First-principles data

crystal; symmetry; case; theory; remark; result
non-crystalline InGaZnO₄ formed by cooling at 3 kelvin per picosecond; -; "O atom (neighbours Ga at 1.82 Å (which has 4 O), Zn at 1.89 Å (3 O), In at 2.23 Å (6 O); 2.67 Å from the defect) at an O vacancy (charge 0; the missing O was bonded to 1 Ga and 2 Zn; nearest metals Zn at 1.5 Å, Ga at 1.7 Å, Zn at 1.9 Å, Zn at 3.2 Å and Zn at 3.5 Å)"; LAK ΔSCF on r2SCAN geometries; "not checked against measurements; a learned potential made the glass"; core-level O 1s binding-energy shift (relative to its element's mean in the defect-free film) -0.21 eV
gas-phase ion-pair formation e⁻ + acnac → CH3C(O)CHC(CH3)NCH2⁺ + H⁻ + e⁻; -; parent molecule: the neutral radical of the 4-methylamino-3-penten-2-onato ligand; r2SCAN-D4//ωB97X-D3(BJ); not checked against measurements; thermochemical threshold energy at 0 K 9.22 eV
monoclinic HfO₂; P2₁/c; As-for-O substitution, on the O site with 3 Hf neighbours at a mean 2.08 Å, net spin 0 μB at charge +7 and 1 μB at charge +6; DD-r2SCAN; "it has rearranged away from the named sites; one charge is never the lowest (negative U); an unsure charge correction; such values missed their lab check"; "vertical emission energy if radiative (electron capture at charge +7) 1.57 eV; vertical photoionization energy (electron release from charge +6) 6.37 eV"
an adlayer of atomic F on Mo(111); -; 1.2 nm² cell; r2SCAN+rVV10//rev-vdW-DF2; the surface itself rearranges; "mean formation energy per adsorbate (17.5 per nm², against F2(g)) -3.84 eV; mean formation energy per adsorbate (20.0 per nm², against F2(g)) -3.77 eV"
glassy Ga₂O₃; -; "O atom (bonded to 3 Ga; 3.20 Å from the defect) at an O vacancy (charge 0; the missing O was bonded to 2 Ga; nearest metals Ga at 1.3 Å, Ga at 1.6 Å, Ga at 3.0 Å, Ga at 3.5 Å and Ga at 3.7 Å)"; r²SCAN; "such values missed their lab check; a learned potential made the glass; includes a lasting rearrangement of the glass"; "quadrupole coupling C_Q of ¹⁷O 5.50 MHz; field-gradient asymmetry η 0.66"
RhSi(011) surface process H₂O* + Cl* → HCl* + OH* (terminating layer Si, MnP-type crystal, axis order b < a < c); -; -; rev-vdW-DF2; "this method missed its lab check; a lower minimum lies just before the saddle; the top lies below the separated reactants or products"; activation barrier from the separately adsorbed reactants 0.42 eV
W (110), bare; -; "reaction [C5H4N]* + Mo(CO)6 → [C5H4N]Mo(CO)5* + CO at a full inhibitor layer of pyridine (bound by pyridine → C5H4N* + ½ H2; 4.7 per nm²), 1.48 nm² cell"; rev-vdW-DF2//r2SCAN+rVV10; "not checked against measurements; a higher saddle may lie on the way"; "transition-state energy (relative to the separated reactants) 2.70 eV; activation barrier (from the adsorbed state) 3.03 eV"
diamond cubic Si; Fd3̄m; complex of a substitutional In dopant and a substitutional Ga dopant, charge -1, spin 1/2, about C3v symmetry, nucleus: Si with 3 Si at 2.34 to 2.35 Å and 1 Ga at 2.37 Å, 2.37 Å from the atom with the most spin, mean of 3 alike; HSE06; "rough, as it's sensitive to the k-mesh; the isotropic part lacks core polarization"; "principal ²⁹Si hyperfine value (smallest in size) 0.05 MHz; principal ²⁹Si hyperfine value (middle in size) 0.82 MHz; principal ²⁹Si hyperfine value (largest in size) -6.41 MHz"
gas-phase protolysis Mo(CH2CHCH2)Cp(CO)2 + CH3OH → Mo(CH3O)Cp(CO)2 + CH3CHCH2; -; -; ωB97X-D3(BJ); -; "reaction entropy at 298 K and 1 bar 30.9 J/(mol K); zero-point contribution to the reaction enthalpy -5.2 kJ/mol"
In-Zn-O in the amorphous phase (In:Zn at. ratio 1:3); -; "O atom (bonded to 2 In and 2 Zn; to 2 In and 1 Zn without the defect; 3.48 Å from the defect) at an O vacancy (charge 0; the missing O was bonded to 2 In and 2 Zn; nearest metals Zn at 1.5 Å, In at 1.9 Å, In at 2.4 Å, Zn at 2.6 Å and Zn at 3.0 Å)"; LAK on r2SCAN geometries; "such values missed their lab check; a learned potential made the glass; it may ionize in a larger cell; includes a lasting rearrangement of the glass; the sign means little, as η is near 1"; quadrupole coupling C_Q of ¹⁷O -3.02 MHz
vacuum-separated Hf₀.₅Zr₀.₅O₂ (010) slab containing 6 cation layers and constructed from the monoclinic structure (space group P21/c); -; Hf and Zr in alternate planes, at -1.5% biaxial strain, bare; r2SCAN+rVV10; not checked against measurements; "mean cation Bader charge in cation layer 1 (counted from the face with the higher vacuum level) 2.61 e; mean cation Bader charge in cation layer 2 (counted from the face with the higher vacuum level) 2.65 e; mean cation Bader charge in cation layer 3 (counted from the face with the higher vacuum level) 2.65 e; mean cation Bader charge in cation layer 4 (counted from the face with the higher vacuum level) 2.65 e; mean cation Bader charge in cation layer 5 (counted from the face with the higher vacuum level) 2.64 e; mean cation Bader charge in cation layer 6 (counted from the face with the higher vacuum level) 2.61 e"
HfO₂:Ba (Pca2₁, 3.12% cation-site substitution, 1.56% of O sites vacant for charge balance); -; stress-free, one quasi-random Hf31BaO63 cell, lowest unconstrained path found for polarization reversal in 32 formula units; r2SCAN+rVV10; -; "volume per cation site (at the transition state) 33.19 Å³; computed band gap (at the transition state) 4.41 eV"
α-quartz GeO₂; P3₁21; P-for-Ge substitution, charge +1; r²SCAN; -; "Bader charge of O (mean over 4 atoms 1.5 Å from the defect's centre) -1.45 e; Bader charge of Ge (mean over 4 atoms 3.1 Å from the defect's centre) 2.54 e; Bader charge of O (mean over 4 atoms 3.4 Å from the defect's centre) -1.25 e; Bader charge of O (mean over 2 atoms 3.6 Å from the defect's centre) -1.26 e; Bader charge of O (one atom 4.0 Å from the defect's centre) -1.25 e"
α-quartz SiO₂; P3₂21; complex of a S-for-O substitution and a P-for-Si substitution, charge -1, atom: P with 3 O at 1.65 to 1.68 Å, part of the defect; r²SCAN; -; Bader charge of P (ground state) 2.21 e
magnesium-doped wurtzite ZnO (33.3% of cation sites); -; (0001) film at +1% biaxial strain, one quasi-random Zn32Mg16O48 cell, single domain; r²SCAN; not checked against measurements; "piezoelectric constant e33 1.57 C/m²; piezoelectric constant e31 -0.58 C/m²; piezoelectric constant e15 -0.42 C/m²; piezoelectric constant e31,f of a clamped film -1.52 C/m²"
amorphous oxide with a metal composition of In:Ga:Zn = 2:2:1; -; "Zn atom (bonded to 5 O; 2.30 Å from the defect) at interstitial H (charge -1; as a hydroxyl; nearest metals Zn at 2.3 Å, Zn at 2.4 Å, Ga at 2.7 Å, Zn at 2.7 Å and Ga at 2.7 Å)"; r²SCAN; "not checked against measurements; a learned potential made the glass; the structure isn't a minimum in HSE06; metals trap two of the electrons, and in HSE06 such forms are almost never as stable as charge +1; without the cell's charged background, about 0.2 eV higher per unit of positive charge; with the core hole its sign may differ"; "initial-state Zn 1s binding-energy shift (relative to its element's mean in the defect-free film) -0.01 eV; initial-state Zn 1s binding-energy shift (relative to the same atom without the defect) 0.07 eV"
electron-induced loss of a singly charged hydrogen cation from gas-phase B(O)H leaving neutral BO and 2 free electrons; -; -; r2SCAN-D4//ωB97X-D3(BJ); not checked against measurements; thermochemical threshold energy at 0 K 18.17 eV
gaseous InCp⁻; -; doublet, rearranged, anion of: (cyclopentadienyl)indium; ωB97X-D3(BJ); "more diffuse functions might bind the anion more; the ion is at best metastable"; zero-point energy 2.224 eV
isolated Ne⁰–Hg⁰ atom pair; -; lowest electronic state found; scalar-relativistic r2SCAN; -; "highest occupied orbital energy (0.6 Å apart) -5.39 eV; highest occupied orbital energy (0.7 Å apart) -4.82 eV; highest occupied orbital energy (0.8 Å apart) -4.06 eV; highest occupied orbital energy (0.9 Å apart) -3.63 eV; highest occupied orbital energy (1 Å apart) -3.35 eV; highest occupied orbital energy (1.1 Å apart) -2.91 eV"
(100) slab in vacuum with 6 cation layers cleaved from bulk θ-Al₂O₃ (space group C2/m); -; indexed on a 11.8 × 2.9 × 5.6 Å cell, 2×1 cell, with 3 H2O taken up on each face per 33 Å² cell; r2SCAN on r2SCAN+rVV10 geometries; the same calculation in r2SCAN+rVV10 missed its lab check; "surface energy (mean of both faces, relative to the crystal and free H2O at 0 K) -0.32 J/m²; energy change from the bare film (per H2O taken up, negative if favorable) -0.759 eV"
Ru (0001), bare; -; "tetrakis(dimethylamido)hafnium adsorbed on a full inhibitor layer of 1,2,4-triazole (bound by triazole → C2H3N3*; 3.8 per nm²), 1.57 nm² cell"; r2SCAN+rVV10; -; "shortest distance from the molecule's Hf to an inhibitor's H 3.05 Å; height of the precursor's Hf above the undisturbed layer's top heavy atom 3.9 Å; net Bader charge of the adsorbed molecule 0.02 e"
reaction Ni(PF3)4(g) + 2 Al(CH3)2Cl(g) + 3/2 H2(g) → NiAl(s) + Al(CH3)Cl2(g) + 4 PF3(g) + 3 CH4(g); -; -; ωB97M-V with measured sublimation enthalpies and rev-vdW-DF2's formation energy of the solid; this method missed its lab check; reaction enthalpy at 298 K -1.77 eV
Mo((CH3)3CN)2(N(CH3)2)2 adsorbed on Si-terminated Mo3Si(110); -; -; r2SCAN+rVV10//rev-vdW-DF2; the same calculation in rev-vdW-DF2 missed its lab check; "adsorption energy (negative if bound) -3.38 eV; formation energy (against Mo(s), CH4(g), NH3(g) and H2(g)) 8.61 eV"
SiH₂I₂–TiSi₂(131) adsorption system (Strukturbericht C54 substrate, Si/Ti termination, Miller indices in the a < b < c setting); -; -; detailed balance with unit sticking on r2SCAN+rVV10//rev-vdW-DF2; "the same calculation in rev-vdW-DF2 missed its lab check on binding energies; an adsorbate has partly split; some starts fell apart, so it may be short-lived"; "log10 of the desorption rate constant in s⁻¹ (200 °C) -6.3; log10 of the desorption rate constant in s⁻¹ (300 °C) -2.3; log10 of the desorption rate constant in s⁻¹ (400 °C) 0.5"